First-principles data

When Mn$_2$Ag$_4$Rb$_2$O$_5$ (P2$_1$/c, No. 14) is calculated with PBE+U, the magnetic moment per atom is 0.0 μB/atom. We ran vdW-DF-C09 on Rh$_3$Co (Cmmm, No. 65) and found that its magnetic moment per atom is 0.5 μB/atom. When FeRhGe (P-62m) (+6.75% shear strain between [11-20] and [1-100]) is calculated with LAK, the magnetic moment per atom is 1.0 μB/atom. When GeCr$_3$MnO$_7$ (P6$_3$, No. 173) is calculated with PBE+U, the magnetic moment per atom is 0.0 μB/atom. When MnCoNi2 (Pmmm) (on the lattice of MnCoPt2) is calculated with PBE, the magnetic moment per atom is 0.0 μB/atom. When CoRbCs$_2$F$_5$ (P4/mbm, No. 127) is calculated with PBE+U, the magnetic moment per atom is 0.3 μB/atom. We ran r2SCAN on TiCoPtAl (Pmmm) and found that its magnetic moment per atom is 0.3 μB/atom. When Ni$_5$Ca (P6/mmm, No. 191) is calculated with PBE, the magnetic moment per atom is 0.4 μB/atom. When Pb2NiMoO6 (Fm-3m) is calculated with LDA+U, the magnetic moment per atom is 0.2 μB/atom. When a 2D sheet of chromium germanium telluride (ε$_{biax}$ = +1.2% in plane) is calculated with LDA, the magnetic moment per atom is 0.6 μB/atom. When CoFe (ordered CsCl type, Pm-3m) is measured, the saturation moment per atom is 2.5 μB (298 K, atomically ordered, approximate value). We ran WC on CoFe (P4/nmm) and found that its magnetic moment per atom is 2.0 μB/atom. We ran PBE+U on manganese orthotellurate (R-3, No. 148) (under biaxial strain of +2% in the (0001) plane) (remark: not the ground state) and found that its magnetic moment per atom is 1.5 μB/atom. We ran BLYP on CuCo (P6$_3$/mmc, No. 194) and found that its magnetic moment per atom is 0.8 μB/atom. When AlVO$_3$ (R32, No. 155) (uniaxially strained by +3% along [11-20]) is calculated with revPBE, the magnetic moment per atom is 0.4 μB/atom. When V$_3$Ti$_{10}$Ge (P6$_3$/mmc, No. 194) is calculated with PBE, the magnetic moment per atom is 0.0 μB/atom. We ran PBE+U on CrPtRbF$_7$ (Cmcm, No. 63) and found that its magnetic moment per atom is 0.4 μB/atom.